Calculated properties

TaPaO5 [#15] by r²SCAN => electron band mass 1.10 m0